[PBE0-D3(BJ) on r2SCAN+rVV10 geometries] Nb2O5 in the amorphous state, reaction Nb-O + NH3 → Nb-NH2 + H-O of one molecule with one Nb-O bond, mean over 3 typical bonds (remark: the same calculation in r2SCAN+rVV10 missed its lab check on reaction energies; a learned potential made the glass; the search is unsure in glasses with a metal; at some sites the attacked bond doesn't fully break): reaction energy relative to the gas-phase molecule and the pristine glass (negative = exothermic) = 0.40 eV
[RPBE//r2SCAN+rVV10] InAs (110) surface, otherwise clean, reaction CH3* + H* → CH4(g) (recombinative desorption) at two top atoms that face each other across a trough (In-CH3 and As-H), 1.57 nm² cell (remark: not checked against measurements): ΔE_rxn (separated products) = -1.21 eV, ΔEr to the adsorbed product state, prior to desorption = -1.09 eV, ΔE_des of the gaseous product = -0.12 eV
[HSE06-D3(BJ)//r2SCAN+rVV10] GaN (10-10) surface, otherwise clean, reaction Al(CH3)2* + H* → AlCH3* + CH4(g) (elimination from an adsorbed fragment; the group's CH3 leaves with the other site's H) at two bonded surface atoms (Ga-H and N-Al(CH3)2), 1.32 nm² cell (remark: not checked against measurements; the initial surface has a lower form; the surface rearranged as it relaxed): ΔE_rxn (separated products) = 1.11 eV, ΔEr to the adsorbed product state, prior to desorption = 0.80 eV
[rev-vdW-DF2] AlH(N(CH3)2)* decomposition to AlH* and N(CH3)2* on the aluminum-terminated (10-11) surface of Ni2Al3 (remark: this method puts whole depositions too far uphill): reaction energy with each species adsorbed separately = -0.21 eV
[RPBE//r2SCAN+rVV10] clean Si(001) 2×1, reaction Al (adatom) + Si (top layer) → Al (top layer) + Si (adatom) (an adatom's exchange into the top layer), 2.36 nm² cell (remark: not checked against measurements; its electronic state is in doubt): net energy change on reaction, ΔE = 0.53 eV
[r2SCAN on r2SCAN+rVV10 geometries] MgAl2O4 in the amorphous state, reaction Al-O + HF → Al-F + H-O of one molecule with one Al-O bond, lowest found in a search over such bonds (remark: the same calculation in r2SCAN+rVV10 missed its lab check on reaction energies; a learned potential made the glass; the search is unsure in glasses with a metal; the attacked bond doesn't fully break; includes a lasting rearrangement of the glass): reaction energy relative to the gas-phase molecule and the pristine glass (negative = exothermic) = -2.01 eV
[RPBE//rev-vdW-DF2] reaction CoH(PF3)4* + H* → Co(PF3)4* + H2* on the Co/Si-terminated CoSi2(110) surface (remark: this method puts whole depositions too far uphill): reaction energy with each species adsorbed separately = 0.90 eV
[RPBE//rev-vdW-DF2] reaction Hf(NH2)CpCl* → Hf(NH2)Cl* + (Cp)* on Hf/N-terminated HfN(100) (remark: this method puts whole depositions too far uphill): reaction energy with each species adsorbed separately = 0.59 eV
[rev-vdW-DF2] CHOH–H bond-breaking step CH2OH* → CHOH* + H* on Al-terminated D023-ZrAl3(110) (remark: not checked against measurements): reaction energy with each species adsorbed separately = 0.76 eV
[r2SCAN+rVV10] amorphous SiOₓ with x = 1.5 (modelled as Si44O66), reaction Si-O + H2 → Si-H + H-O of one molecule with one Si-O bond, at one 1.66 Å bond picked for a low transition state, with the attacked Si bonded to 3 O and 1 Si, and the leaving O to 2 Si at an angle of 121° to the bond (remark: this method missed its lab check on reaction energies; the glass is a bond-switching model): reaction energy relative to the gas-phase molecule and the pristine glass (negative = exothermic) = 1.21 eV
[r2SCAN+rVV10//rev-vdW-DF2] SiH2I2* dissociating into SiHI2* and H* on Ru/Si-terminated RuSi (CsCl type) (110) precovered with 6.2 CO per square nanometre, 0.97 nm² cell (remark: not checked against measurements; it may split as it lands): reaction energy with each species adsorbed separately = -0.60 eV
[HSE06-D3(BJ)//r2SCAN+rVV10 with a ωB97M-V cluster correction] α-cristobalite SiO2(101) slab with 4.9 single Si–OH groups per square nanometer of surface, reaction O-AlMe2* + glycol → O-AlMe(OCH2CH2OH)* + CH4 (co-reactant's ligand exchange; following O-H* + AlMe3 → O-AlMe2* + CH4; the grafted Al is bonded to one O and one OH of the surface), 1.63 nm² cell (remark: not checked against measurements): ΔE_rxn (separated reactants → separated products) = -1.62 eV, reaction energy ΔE from non-interacting reactants to adsorbed products, desorption not included = -1.75 eV, energy required to desorb the gaseous product = 0.13 eV
[r2SCAN+rVV10//rev-vdW-DF2] reaction Al(CH3)3* → Al(CH3)2* + CH3* on Al-terminated RuAl(100) precovered with 2.5 acac per nm², 1.61 nm² cell, acac: acetylacetonate (remark: this method puts whole depositions too far uphill): reaction energy with each species adsorbed separately = 0.28 eV
[rev-vdW-DF2] decomposition of adsorbed SiOC(CH3)(CHC(CH3)(O)) to adsorbed acetylacetonate and adsorbed atomic silicon on the (111) surface of platinum, acac: acetylacetonate (remark: not checked against measurements): reaction energy with each species adsorbed separately = 0.68 eV
[rev-vdW-DF2//r2SCAN+rVV10] 2×1-reconstructed Si0.5Ge0.5(100) surface, one H per dimer atom, etch step H(g) → H (on its neighbour Si), with the surface's Ge-Si parted (the first reaction of H• near the Ge-Si dimer bond of (*Si)2(*SiH)GeH), near the site: one Si atom starts bonded to H at 1.49, Ge at 2.38, Ge at 2.39, Ge at 2.44 Å, 1.22 nm² cell (remark: not checked against measurements; its electronic state is in doubt; one random arrangement of the alloy): reaction energy ΔEr from the isolated reactants to the product = -1.34 eV
[RPBE//r2SCAN+rVV10] monolayer MoS2, etch step O3(g) → O (on 1 S) + O2 (near the surface, with no covalent bond to it) (O3 breaking its O-O bond), 1.40 nm² cell (remark: not checked against measurements; its electronic state is in doubt): reaction energy ΔEr from the isolated reactants to the product = -1.70 eV